Ruddlesden-Popper Sr3Hf2O7, (001) film at -2% biaxial strain, space group C2/c, the ideal Ruddlesden-Popper cell's axes a ≤ b
functional: LDA
remark: the same calculation in r2SCAN+rVV10 missed its lab check; r2SCAN+rVV10 missed a lab check of how strain shifts anatase's soft mode
soft phonon frequency for polarization along a: 106 cm^-1
b-axis soft-mode frequency: 106 cm^-1
frequency of the soft mode polarized along c: 257 cm^-1
proportion of the ionic dielectric response along a arising from the soft phonon: 0.31
soft-mode fraction of the ionic dielectric constant along b: 0.31
fractional soft-mode contribution to ε_ion along c: 0.38

perovskite compound SrTiO3, coherently strained (001) film, biaxial ε_∥ = -2%, I4cm symmetry, referred to pseudocubic axes with b ≥ a
functional: r2SCAN+rVV10
remark: this method missed its lab check; the cell is polar, so this may be a frozen ferroelectric's response; r2SCAN+rVV10 missed a lab check of how strain shifts anatase's soft mode; omits the quantum motion that keeps real SrTiO3 non-polar
soft phonon frequency for polarization along a: 150 cm^-1
b-axis soft-mode frequency: 150 cm^-1
frequency of the soft mode polarized along c: 137 cm^-1
proportion of the ionic dielectric response along a arising from the soft phonon: 0.38
soft-mode fraction of the ionic dielectric constant along b: 0.38
fractional soft-mode contribution to ε_ion along c: 0.28

perovskite SrTiO3 with 4 Ca for Sr in 8 formula units, one quasi-random cell, (001) film at +1% biaxial strain, space group Pm, pseudocubic axes a ≤ b
functional: r2SCAN+rVV10
remark: this method missed its lab check; the perovskite cell's tilts and polarity may come from its cation order; for one orientation of the dopants; the cell is polar, so this may be a frozen ferroelectric's response; r2SCAN+rVV10 missed a lab check of how strain shifts anatase's soft mode; omits the quantum motion that keeps real SrTiO3 non-polar
soft phonon frequency for polarization along a: 184 cm^-1
b-axis soft-mode frequency: 58 cm^-1
frequency of the soft mode polarized along c: 101 cm^-1
proportion of the ionic dielectric response along a arising from the soft phonon: 0.13
soft-mode fraction of the ionic dielectric constant along b: 0.70
fractional soft-mode contribution to ε_ion along c: 0.21

rutile-structured TiO2, (001) layer locked in plane to the WO2 lattice, I-4 space group, parent rutile cell with b ≥ a
functional: LDA
remark: the same calculation in r2SCAN+rVV10 missed its lab check; r2SCAN+rVV10 missed a lab check of how strain shifts anatase's soft mode; undoped rutile TiO2 comes out much too soft
soft phonon frequency for polarization along a: 148 cm^-1
b-axis soft-mode frequency: 148 cm^-1
frequency of the soft mode polarized along c: 212 cm^-1
proportion of the ionic dielectric response along a arising from the soft phonon: 0.38
soft-mode fraction of the ionic dielectric constant along b: 0.38
fractional soft-mode contribution to ε_ion along c: 0.20

anatase TiO2 co-doped with 1 In substituting for Ti and 1 interstitial H per 8 formula units, lowest-energy configuration found, zero stress, space group Cm, ideal anatase axes with a ≤ b
functional: r2SCAN+rVV10
remark: this method missed its lab check
soft phonon frequency for polarization along a: 107 cm^-1
b-axis soft-mode frequency: 59 cm^-1
frequency of the soft mode polarized along c: 117 cm^-1
proportion of the ionic dielectric response along a arising from the soft phonon: 0.38
soft-mode fraction of the ionic dielectric constant along b: 0.18
fractional soft-mode contribution to ε_ion along c: 0.12

perovskite BaTiO3 with 1 Sc for Ti and 1 Ta for Ti in 8 formula units, lowest arrangement found, stress-free, space group Cm, pseudocubic axes a ≤ b ≤ c
functional: r2SCAN+rVV10
remark: this method missed its lab check; the cell is polar, so this may be a frozen ferroelectric's response
soft phonon frequency for polarization along a: 159 cm^-1
b-axis soft-mode frequency: 159 cm^-1
frequency of the soft mode polarized along c: 172 cm^-1
proportion of the ionic dielectric response along a arising from the soft phonon: 0.21
soft-mode fraction of the ionic dielectric constant along b: 0.21
fractional soft-mode contribution to ε_ion along c: 0.22

anatase cell of 8 TiO2 units in which lanthanum replaces 2 of the titanium atoms and chlorine replaces 2 of the oxygen atoms, most stable configuration found, cell and ions fully relaxed, P-1 symmetry, ideal anatase axes (a ≤ b)
functional: GGA-PBEsol
remark: the same calculation in r2SCAN+rVV10 missed its lab check; the anatase cell is probably only metastable; the anatase cell is partly reconstructed
soft phonon frequency for polarization along a: 220 cm^-1
b-axis soft-mode frequency: 114 cm^-1
frequency of the soft mode polarized along c: 98 cm^-1
proportion of the ionic dielectric response along a arising from the soft phonon: 0.29
soft-mode fraction of the ionic dielectric constant along b: 0.11
fractional soft-mode contribution to ε_ion along c: 0.13

perovskite SrTiO3:La,Al (1 La_Sr + 1 Al_Ti per 4 f.u.), lowest arrangement found, (001) film clamped to the lattice of SrVO3, space group P2, pseudocubic axes a ≤ b
functional: LDA
remark: the same calculation in r2SCAN+rVV10 missed its lab check; for one orientation of the dopants; r2SCAN+rVV10 missed a lab check of how strain shifts anatase's soft mode; omits the quantum motion that keeps real SrTiO3 non-polar
soft phonon frequency for polarization along a: 101 cm^-1
b-axis soft-mode frequency: 65 cm^-1
frequency of the soft mode polarized along c: 154 cm^-1
proportion of the ionic dielectric response along a arising from the soft phonon: 0.12
soft-mode fraction of the ionic dielectric constant along b: 0.11
fractional soft-mode contribution to ε_ion along c: 0.11

a (001) superlattice of rutile TiO2 and GeO2, 3 and 3 cation planes in turn, stress-free, space group Amm2, the ideal rutile cell's axes a ≤ b
functional: LDA
remark: the same calculation in r2SCAN+rVV10 missed its lab check; the cell is polar, so this may be a frozen ferroelectric's response; undoped rutile TiO2 comes out much too soft
soft phonon frequency for polarization along a: 119 cm^-1
b-axis soft-mode frequency: 119 cm^-1
frequency of the soft mode polarized along c: 387 cm^-1
proportion of the ionic dielectric response along a arising from the soft phonon: 0.25
soft-mode fraction of the ionic dielectric constant along b: 0.25
fractional soft-mode contribution to ε_ion along c: 0.82

TiO2 in the rutile structure with Ba on 1 of the Ti sites and 1 O site left vacant in 8 formula units, most stable configuration found, cell and ions fully relaxed, Cm symmetry, ideal rutile axes (a ≤ b)
functional: r2SCAN+rVV10
remark: this method missed its lab check; the rutile cell is partly reconstructed; undoped rutile TiO2 comes out much too soft
soft phonon frequency for polarization along a: 240 cm^-1
b-axis soft-mode frequency: 240 cm^-1
frequency of the soft mode polarized along c: 212 cm^-1
proportion of the ionic dielectric response along a arising from the soft phonon: 0.17
soft-mode fraction of the ionic dielectric constant along b: 0.17
fractional soft-mode contribution to ε_ion along c: 0.23

rutile TiO2 codoped with 1 Al_Ti and 1 Ta_Ti per 8 f.u., most energetically favorable configuration examined, (101) film epitaxially constrained to the MoO2 lattice, symmetry P1, ideal rutile parent-cell axes
functional: LDA
remark: the same calculation in r2SCAN+rVV10 missed its lab check; for one orientation of the dopants; r2SCAN+rVV10 missed a lab check of how strain shifts anatase's soft mode; undoped rutile TiO2 comes out much too soft
soft phonon frequency for polarization along a: 50 cm^-1
b-axis soft-mode frequency: 50 cm^-1
frequency of the soft mode polarized along c: 115 cm^-1
proportion of the ionic dielectric response along a arising from the soft phonon: 0.29
soft-mode fraction of the ionic dielectric constant along b: 0.19
fractional soft-mode contribution to ε_ion along c: 0.22

perovskite compound NdScO3, equilibrium Pnma lattice, pseudocubic axes a, b, c from shortest to longest
functional: LDA
remark: the same calculation in r2SCAN+rVV10 missed its lab check
soft phonon frequency for polarization along a: 157 cm^-1
b-axis soft-mode frequency: 174 cm^-1
frequency of the soft mode polarized along c: 174 cm^-1
proportion of the ionic dielectric response along a arising from the soft phonon: 0.52
soft-mode fraction of the ionic dielectric constant along b: 0.28
fractional soft-mode contribution to ε_ion along c: 0.28

perovskite SrSnO3, (110) film at -2% biaxial strain, space group Pnma, pseudocubic axes a ≤ b
functional: LDA
remark: the same calculation in r2SCAN+rVV10 missed its lab check; r2SCAN+rVV10 missed a lab check of how strain shifts anatase's soft mode
soft phonon frequency for polarization along a: 219 cm^-1
b-axis soft-mode frequency: 219 cm^-1
frequency of the soft mode polarized along c: 161 cm^-1
proportion of the ionic dielectric response along a arising from the soft phonon: 0.15
soft-mode fraction of the ionic dielectric constant along b: 0.15
fractional soft-mode contribution to ε_ion along c: 0.26

(001)-stacked superlattice of perovskite-structured SrTiO3 and SrZrO3, 1 and 1 cation planes in turn, stress-free, space group Pc, pseudocubic axes a ≤ b
functional: GGA-PBEsol
remark: the same calculation in r2SCAN+rVV10 missed its lab check; the cell is polar, so this may be a frozen ferroelectric's response; omits the quantum motion that keeps real SrTiO3 non-polar
soft phonon frequency for polarization along a: 229 cm^-1
b-axis soft-mode frequency: 229 cm^-1
frequency of the soft mode polarized along c: 83 cm^-1
proportion of the ionic dielectric response along a arising from the soft phonon: 0.19
soft-mode fraction of the ionic dielectric constant along b: 0.19
fractional soft-mode contribution to ε_ion along c: 0.11

rutile TiO2 with 2 Bi for Ti and 1 O vacancy in 8 formula units, lowest arrangement found, stress-free, space group Cm, the ideal rutile cell's axes a ≤ b
functional: GGA-PBEsol
remark: the same calculation in r2SCAN+rVV10 missed its lab check; the cell is polar, so this may be a frozen ferroelectric's response; undoped rutile TiO2 comes out much too soft
soft phonon frequency for polarization along a: 220 cm^-1
b-axis soft-mode frequency: 220 cm^-1
frequency of the soft mode polarized along c: 123 cm^-1
proportion of the ionic dielectric response along a arising from the soft phonon: 0.20
soft-mode fraction of the ionic dielectric constant along b: 0.20
fractional soft-mode contribution to ε_ion along c: 0.18

rutile TiO2 codoped with 4 In_Ti and 4 Ta_Ti per 8 f.u., minimum-energy configuration among those sampled, fully optimized, P-421m symmetry, axes as in undistorted rutile, ordered a ≤ b
functional: GGA-PBEsol
remark: the same calculation in r2SCAN+rVV10 missed its lab check; undoped rutile TiO2 comes out much too soft
soft phonon frequency for polarization along a: 189 cm^-1
b-axis soft-mode frequency: 189 cm^-1
frequency of the soft mode polarized along c: 236 cm^-1
proportion of the ionic dielectric response along a arising from the soft phonon: 0.75
soft-mode fraction of the ionic dielectric constant along b: 0.75
fractional soft-mode contribution to ε_ion along c: 0.13

perovskite compound PbZrO3, R3c, stress-free, axes a_pc ≤ b_pc ≤ c_pc
functional: r2SCAN+rVV10
remark: this method missed its lab check; the cell is polar, so this may be a frozen ferroelectric's response
soft phonon frequency for polarization along a: 56 cm^-1
b-axis soft-mode frequency: 56 cm^-1
frequency of the soft mode polarized along c: 57 cm^-1
proportion of the ionic dielectric response along a arising from the soft phonon: 0.17
soft-mode fraction of the ionic dielectric constant along b: 0.17
fractional soft-mode contribution to ε_ion along c: 0.21

rutile-structured TiO2, (001) film strained to 50% of the lattice mismatch with RhO2, space group P42/mnm, ideal rutile axes with a ≤ b
functional: GGA-PBEsol
remark: the same calculation in r2SCAN+rVV10 missed its lab check; r2SCAN+rVV10 missed a lab check of how strain shifts anatase's soft mode; undoped rutile TiO2 comes out much too soft
soft phonon frequency for polarization along a: 116 cm^-1
b-axis soft-mode frequency: 116 cm^-1
frequency of the soft mode polarized along c: 93 cm^-1
proportion of the ionic dielectric response along a arising from the soft phonon: 0.98
soft-mode fraction of the ionic dielectric constant along b: 0.98
fractional soft-mode contribution to ε_ion along c: 1

TiO2 in the rutile structure with Al on 2 of the Ti sites and 1 O site left vacant in 24 formula units, lowest arrangement found, stress-free, space group Amm2, the ideal rutile cell's axes a ≤ b
functional: LDA
remark: the same calculation in r2SCAN+rVV10 missed its lab check; functionals disagree on whether it's polar; the cell is polar, so this may be a frozen ferroelectric's response; undoped rutile TiO2 comes out much too soft
soft phonon frequency for polarization along a: 79 cm^-1
b-axis soft-mode frequency: 79 cm^-1
frequency of the soft mode polarized along c: 71 cm^-1
proportion of the ionic dielectric response along a arising from the soft phonon: 0.10
soft-mode fraction of the ionic dielectric constant along b: 0.10
fractional soft-mode contribution to ε_ion along c: 0.50

anatase TiO2 with 2 B for Ti and 1 O vacancy in 8 formula units, lowest arrangement found, stress-free, space group P1, the ideal anatase cell's axes a ≤ b
functional: LDA
remark: the same calculation in r2SCAN+rVV10 missed its lab check; the anatase cell is probably only metastable
soft phonon frequency for polarization along a: 158 cm^-1
b-axis soft-mode frequency: 279 cm^-1
frequency of the soft mode polarized along c: 449 cm^-1
proportion of the ionic dielectric response along a arising from the soft phonon: 0.17
soft-mode fraction of the ionic dielectric constant along b: 0.16
fractional soft-mode contribution to ε_ion along c: 0.27

layered Ruddlesden-Popper perovskite Sr2TiO4, (001) film, -1% epitaxial strain, I4/mmm phase, ideal RP cell axes, a ≤ b
functional: GGA-PBEsol
remark: the same calculation in r2SCAN+rVV10 missed its lab check; r2SCAN+rVV10 missed a lab check of how strain shifts anatase's soft mode
soft phonon frequency for polarization along a: 149 cm^-1
b-axis soft-mode frequency: 149 cm^-1
frequency of the soft mode polarized along c: 211 cm^-1
proportion of the ionic dielectric response along a arising from the soft phonon: 0.62
soft-mode fraction of the ionic dielectric constant along b: 0.62
fractional soft-mode contribution to ε_ion along c: 0.33

Ruddlesden-Popper Sr2TiO4 with 4 Sr replaced by Ba per 4 formula units, lowest arrangement found, stress-free, space group P4/nmm, the ideal Ruddlesden-Popper cell's axes a ≤ b
functional: LDA
remark: the same calculation in r2SCAN+rVV10 missed its lab check
soft phonon frequency for polarization along a: 91 cm^-1
b-axis soft-mode frequency: 91 cm^-1
frequency of the soft mode polarized along c: 212 cm^-1
proportion of the ionic dielectric response along a arising from the soft phonon: 0.16
soft-mode fraction of the ionic dielectric constant along b: 0.16
fractional soft-mode contribution to ε_ion along c: 0.37

anatase TiO2 with 1 In for Ti and 1 interstitial Li in 8 formula units, lowest arrangement found, stress-free, space group Cm, the ideal anatase cell's axes a ≤ b
functional: LDA
remark: the same calculation in r2SCAN+rVV10 missed its lab check
soft phonon frequency for polarization along a: 110 cm^-1
b-axis soft-mode frequency: 62 cm^-1
frequency of the soft mode polarized along c: 208 cm^-1
proportion of the ionic dielectric response along a arising from the soft phonon: 0.21
soft-mode fraction of the ionic dielectric constant along b: 0.13
fractional soft-mode contribution to ε_ion along c: 0.12

perovskite compound PbTiO3, coherently strained (001) film, biaxial ε_∥ = -3%, P4mm symmetry, referred to pseudocubic axes with b ≥ a
functional: LDA
remark: the same calculation in r2SCAN+rVV10 missed its lab check; functionals give different forms of the perovskite cell; the cell is polar, so this may be a frozen ferroelectric's response; r2SCAN+rVV10 missed a lab check of how strain shifts anatase's soft mode
soft phonon frequency for polarization along a: 98 cm^-1
b-axis soft-mode frequency: 98 cm^-1
frequency of the soft mode polarized along c: 158 cm^-1
proportion of the ionic dielectric response along a arising from the soft phonon: 0.56
soft-mode fraction of the ionic dielectric constant along b: 0.56
fractional soft-mode contribution to ε_ion along c: 0.59

rutile TiO2 codoped with 2 In_Ti and 1 W_Ti per 8 f.u., lowest-energy configuration found, zero stress, space group Imm2, ideal rutile axes a ≤ b
functional: LDA
remark: the same calculation in r2SCAN+rVV10 missed its lab check; the cell is polar, so this may be a frozen ferroelectric's response; undoped rutile TiO2 comes out much too soft
soft phonon frequency for polarization along a: 66 cm^-1
b-axis soft-mode frequency: 66 cm^-1
frequency of the soft mode polarized along c: 69 cm^-1
proportion of the ionic dielectric response along a arising from the soft phonon: 0.59
soft-mode fraction of the ionic dielectric constant along b: 0.59
fractional soft-mode contribution to ε_ion along c: 0.29

rutile TiO2 with 2 Al for Ti and 1 O vacancy in 8 formula units, lowest arrangement found, (001) film at +1% biaxial strain, space group Cm, the ideal rutile cell's axes a ≤ b
functional: GGA-PBEsol
remark: the same calculation in r2SCAN+rVV10 missed its lab check; r2SCAN+rVV10 missed a lab check of how strain shifts anatase's soft mode; undoped rutile TiO2 comes out much too soft
soft phonon frequency for polarization along a: 251 cm^-1
b-axis soft-mode frequency: 251 cm^-1
frequency of the soft mode polarized along c: 129 cm^-1
proportion of the ionic dielectric response along a arising from the soft phonon: 0.17
soft-mode fraction of the ionic dielectric constant along b: 0.17
fractional soft-mode contribution to ε_ion along c: 0.54

TiO2 in the rutile structure with In on 2 of the Ti sites and 1 O site left vacant in 12 formula units, zero-stress geometry in Pm, lowest-energy atomic arrangement found, directions of the perfect rutile cell, taking a ≤ b
functional: GGA-PBEsol
remark: the same calculation in r2SCAN+rVV10 missed its lab check; the rutile cell can't hold a distortion that may lower it; the cell is polar, so this may be a frozen ferroelectric's response; undoped rutile TiO2 comes out much too soft
soft phonon frequency for polarization along a: 192 cm^-1
b-axis soft-mode frequency: 192 cm^-1
frequency of the soft mode polarized along c: 71 cm^-1
proportion of the ionic dielectric response along a arising from the soft phonon: 0.10
soft-mode fraction of the ionic dielectric constant along b: 0.10
fractional soft-mode contribution to ε_ion along c: 0.27

rutile TiO2 with 2 Al for Ti and 2 interstitial Li in 8 formula units, lowest arrangement found, stress-free, space group C2, the ideal rutile cell's axes a ≤ b
functional: LDA
remark: the same calculation in r2SCAN+rVV10 missed its lab check; undoped rutile TiO2 comes out much too soft
soft phonon frequency for polarization along a: 214 cm^-1
b-axis soft-mode frequency: 224 cm^-1
frequency of the soft mode polarized along c: 167 cm^-1
proportion of the ionic dielectric response along a arising from the soft phonon: 0.39
soft-mode fraction of the ionic dielectric constant along b: 0.46
fractional soft-mode contribution to ε_ion along c: 0.33

anatase TiO2 with 2 Sc for Ti and 2 Sb for Ti in 8 formula units, lowest arrangement found, stress-free, space group P2221, the ideal anatase cell's axes a ≤ b
functional: r2SCAN+rVV10
remark: this method missed its lab check
soft phonon frequency for polarization along a: 292 cm^-1
b-axis soft-mode frequency: 292 cm^-1
frequency of the soft mode polarized along c: 194 cm^-1
proportion of the ionic dielectric response along a arising from the soft phonon: 0.21
soft-mode fraction of the ionic dielectric constant along b: 0.21
fractional soft-mode contribution to ε_ion along c: 0.10

rutile-type TiO2 with 2 substitutional N and 1 vacancy, both on the O sublattice, per 16 formula units, most stable configuration found, cell and ions fully relaxed, Cm symmetry, ideal rutile axes (a ≤ b)
functional: GGA-PBEsol
remark: the same calculation in r2SCAN+rVV10 missed its lab check; the cell is polar, so this may be a frozen ferroelectric's response; undoped rutile TiO2 comes out much too soft
soft phonon frequency for polarization along a: 55 cm^-1
b-axis soft-mode frequency: 55 cm^-1
frequency of the soft mode polarized along c: 55 cm^-1
proportion of the ionic dielectric response along a arising from the soft phonon: 0.19
soft-mode fraction of the ionic dielectric constant along b: 0.19
fractional soft-mode contribution to ε_ion along c: 0.57

rutile TiO2 supercell (8 formula units) with 4 Si substituting for Ti, single SQS, zero stress, space group Cm, ideal rutile axes with a ≤ b
functional: LDA
remark: the same calculation in r2SCAN+rVV10 missed its lab check; the cell is polar, so this may be a frozen ferroelectric's response; undoped rutile TiO2 comes out much too soft
soft phonon frequency for polarization along a: 207 cm^-1
b-axis soft-mode frequency: 207 cm^-1
frequency of the soft mode polarized along c: 282 cm^-1
proportion of the ionic dielectric response along a arising from the soft phonon: 0.18
soft-mode fraction of the ionic dielectric constant along b: 0.18
fractional soft-mode contribution to ε_ion along c: 0.14

rutile TiO2, (100) film at +3% biaxial strain, space group Pnn2, the ideal rutile cell's axes
functional: r2SCAN+rVV10
remark: this method missed its lab check; the cell is polar, so this may be a frozen ferroelectric's response; r2SCAN+rVV10 missed a lab check of how strain shifts anatase's soft mode; undoped rutile TiO2 comes out much too soft
soft phonon frequency for polarization along a: 147 cm^-1
b-axis soft-mode frequency: 116 cm^-1
frequency of the soft mode polarized along c: 177 cm^-1
proportion of the ionic dielectric response along a arising from the soft phonon: 0.97
soft-mode fraction of the ionic dielectric constant along b: 0.98
fractional soft-mode contribution to ε_ion along c: 0.91